DFT results

formula, space group, system, functional, substitution energy [eV]
FeGa, Pm-3m, "Li substituting for Ga, 1 in 16", GGA-PBEsol, 1.00